Computed values

Compound & System & Functional & Remark & Result \\
\hline
Ag/GaSe monolayer with one upper-face Se monovacancy (one Ag atom, no substrate) & where it lands from below & r2SCAN+rVV10 & - & Bader charge of Ag 0.45 e; μ_Ag (Hirshfeld) 0.00 μB; total spin magnetic moment 1 μB; d$_{min}$(Ag–Se) 2.68 Å \\
the reaction HCl* + O* → OH* + Cl* on Ni-terminated δ-Ni2Si(100) (axes b < a < c) & - & optB88-vdW//rev-vdW-DF2 & not checked against measurements & energy change of the surface reaction, each species adsorbed on its own -1.16 eV \\
an extra Ru atom in amorphous Ga2O3 & charge +2, Fermi level at mid-gap, mean over cells' lowest sites & PBEsol on r2SCAN geometries & not checked against measurements; a learned potential made the glass; charge or spin leaves the guest in some cells; an electronic state is unsure & formation energy in the Ru-rich limit (bulk Ru reference) 0.68 eV; solution energy relative to a free Ru atom -7.09 eV \\
the reaction CH3CH* + O* → CH3C* + OH* on Co(0001) & - & optB88-vdW//rev-vdW-DF2 & not checked against measurements & energy change of the surface reaction, each species adsorbed on its own -0.30 eV \\
substitutional N at the O site in low-density amorphous InGaZnO$_4$ (ρ = 4.75 g/cm³) & at an O site originally bonded to Ga at 1.81 Å, In at 2.05 Å, In at 2.21 Å, Fermi level at the conduction band minimum, against ½N2 and ½O2 & hybrid DFT (HSE06) & a learned potential made the glass; not checked against measurements, and a related check on crystals missed; one site in one model; may include the glass's own relaxation & formation energy in charge state +1 6.09 eV; formation energy in charge state -1 3.62 eV \\
aqueous [Pt(NH3)2(H2O)2]²⁺ & square planar, singlet & ωB97M-V/SMD//B3LYP-D4 with no outer waters & - & IAO net charge q(Pt) 0.85 e; mean q$_{IAO}$ per NH₃ ligand 0.36 e; IAO charge per coordinated H2O (avg.) 0.21 e; intrinsic atomic orbital (IAO) charge of the most positive hydrogen 0.452 e \\
a shorted capacitor of polar (Pca21) Hf0.5Zr0.5O2 (001) between TaN(110) electrodes & 8 cation planes thick, ordered alloy, rock-salt TaN strained to fit the film, abrupt single-domain model, polarization counted from cubic fluorite & r2SCAN+rVV10 & not checked against measurements & zero-field out-of-plane polarisation of the structure at the film centre, referenced to the cubic fluorite phase 46.9 μC cm⁻²; electric displacement D at the film center 45.1 μC cm⁻²; mid-film ε$_⊥$ (vs. bulk clamped to the film's in-plane lattice) 0.2 %; mean bulk cation–anion polar displacement along the out-of-plane direction 0.29 Å \\
α-cristobalite SiO$_2$(101) with single silanols (one OH per surface Si) at 4.9 per nm² & reaction O-H* + Ru(EtCp)(dmpd) → O-Ru(dmpd)* + EtCpH (first ligand exchange; dmpd = 2,4-dimethylpentadienyl), 1.63 nm² cell & RPBE//r2SCAN+rVV10 & not checked against measurements & adsorption energy before reaction (negative if bound) 0.17 eV; reaction energy ΔE, separated reactants → separated products 1.56 eV; reaction energy for the lowest-energy site found, between separated reactants and separated products 1.48 eV; energy change from separated reactants to products still adsorbed on the surface 1.45 eV; desorption energy E$_{des}$ (gaseous product) 0.11 eV \\
In-Ga-Zn oxide (amorphous, 10:1:1 metal atomic ratio) & O atom (neighbours In at 2.11 Å (which has 6 O), In at 2.12 Å (6 O), In at 2.14 Å (5 O), In at 2.32 Å (6 O); 3.54 Å from the defect) at an O vacancy (charge +2; the missing O was bonded to 3 In; nearest metals In at 1.9 Å, In at 2.2 Å, In at 2.6 Å, In at 3.5 Å and In at 3.7 Å) & HSE06 on r2SCAN geometries & such values missed their lab check; a learned potential made the glass; the structure isn't a minimum in HSE06; includes a lasting rearrangement of the glass & ¹⁷O quadrupole coupling C_Q (eQV_zz/h) 2.31 MHz; quadrupolar asymmetry 0.62 \\
CH$_3$ adsorbed on the Cl-precovered Al-terminated θ-CuAl$_2$(001) surface (9.6 Cl atoms/nm²) & 1.46 nm² cell & r2SCAN+rVV10//rev-vdW-DF2 & the same calculation in rev-vdW-DF2 missed its lab check on clean surfaces; the surface itself rearranges; an adsorbed state may be short-lived; the layer has a lower arrangement that the search missed; may include a further rebuilding of the surface & adsorption energy (negative values indicate binding) -1.93 eV; weakening of adsorption relative to the clean surface (positive if weaker) 0.18 eV \\
H$_2$O$_2$-driven In–As bond oxidation involving H$_3$O⁺ in aqueous medium for a cluster mimicking InAs (In(OH)$_2$(H$_2$O)-AsH$_2$) & 3 further explicit waters, etchant at 1 mol/L, its parts already together, multistep oxidation & ωB97M-V/SMD//B3LYP-D4 & this method missed its lab check; the vibrations don't confirm a saddle; includes the metal's uptake of water; the metal may hold too few waters & electronic energy of the fourth saddle point (In–As dissociation step) relative to the separated-reactant asymptote -375.4 kJ mol⁻¹ \\
GaN with 8.33% cation-site Gd doping in the layered-hexagonal (h-BN-type) phase, layers held planar & clamped to the wurtzite phase's (0001) plane at +1% biaxial strain, one quasi-random Ga44Gd4N48 cell & HSE06 on r2SCAN+rVV10 geometries & this method missed its lab check; 4f levels left out & calculated electronic band gap (counting any defect levels) 2.87 eV \\
gas-phase abstraction reaction of H atoms with GeCl$_4$ to give GeCl$_3$ and HCl & - & ωB97X-D3(BJ) & - & interatomic distance R(H-Cl) of the newly created bond in the second product 1.28 Å; Mayer bond order of the new H-Cl bond in the second product 0.99 \\
amorphous MgSiO3 & reaction Si-O + H2O → Si-OH + H-O of one molecule with one Si-O bond, at one 1.62 Å bond picked as typical, with the attacked Si bonded to 4 O, and the leaving O to 1 Si and 2 Mg at angles of 98° and 130° to the bond, before the molecule comes & r2SCAN+rVV10 & a learned potential made the glass & Bader charge on the attacked Si atom 3.22 e; q$_{Bader}$(leaving O) -1.63 e \\
the gas-phase ligand exchange Cu(hfac)(vtms) + AlH3 → CuH(vtms) + AlH2(hfac) & hfac: hexafluoroacetylacetonate, vtms: vinyltrimethylsilane, SiC5H12 & ωB97X-D3(BJ) & - & TS entropy at 298 K and 1 bar relative to separated reactants (singlet pathway, step 2 of 2) -173.9 J/(mol K); zero-point vibrational energy (ZPVE) of the transition state relative to the separated reactants for singlet step 2 of 2 14.3 kJ mol⁻¹ \\
zinc-blende Al$_{0.67}$Sc$_{0.33}$N co-doped with 4.17% Ca on the cation sublattice and 4.17% O on the anion sublattice & stress-free, one quasi-random Al30Sc16Ca2N46O2 cell & HSE06 on r2SCAN+rVV10 geometries & this method missed its lab check & calculated electronic band gap (counting any defect levels) 3.54 eV \\